ordered ZrGe0.75Si1.25 (space group Amm2) by r2SCAN => elastic shear modulus 93 GPa, Young's modulus (Y) 223 GPa
CuRhTe2 (space group P-3m1), no spin by r²SCAN+D4 => calculated density 8.35 g cm⁻³, electronic density of states at the Fermi level N(EF) 0.464 per eV per atom
Th2BiSe (space group R-3m) by r²SCAN+rVV10 => calculated density 10.49 g cm⁻³, formation energy with respect to competing phases 21 meV atom⁻¹, cohesion energy 5.73 eV/atom, electronic density of states at the Fermi level N(EF) 0.78 per eV per atom
MgCdPtO4 (space group Cc) by the study of doping limits (r²SCAN, against HSE06's band edges) => p-type doping limit relative to the valence band maximum 1.05 eV, n-type doping limit below the conduction band minimum 1.07 eV, lower of the two doping limits, each measured into the gap from its band edge 1.05 eV
Si9N11 (space group P6/m) by r2SCAN => ΔHf -1.11 eV/atom
SrTe2O7 (space group Imma) by HSE06 => calculated direct gap Eg^dir 2.86 eV
NbCo (space group Pm-3m) by r2SCAN => maximum on-site magnetic moment 1.71 μ_B, μ_0M_s 0.74 T, absolute value of the spin polarization at EF 25 %, energy of the lowest non-ferromagnetic order relative to the ferromagnetic state 56.5 meV per magnetic atom
Zr3O3N2 (space group Cm) by r2SCAN => net magnetization 0.00 μ_B/atom
RbCuThSeS2 (space group Cmcm), elements: metals by r2SCAN => formation energy E_f of the most favorable swap defect between two different elements 2.80 eV
scheelite-type PbWO4 (space group I41/a), (213) surface by r2SCAN => specific surface energy 0.35 J m⁻²
Li2Al2VO5 (space group C2/m) by r²SCAN+U => ΔHf -2.84 eV/atom
Li2Mg2Hg3Al2S9 (space group Cm), (010) surface by r²SCAN+rVV10 => specific surface energy 0.57 J m⁻²